DFT-r2SCAN gives an Bi atom occupying an Ru site in amorphous Ru50Ti50 (averaged over the different sites) (remark: not checked against measurements; a learned potential made the glass; some hops end in hardly any well; only 2 sites gave a value; sites were chosen for an easy hop of the host's atom) a barrier to hop into a neighbouring Ru vacancy of 0.49 eV.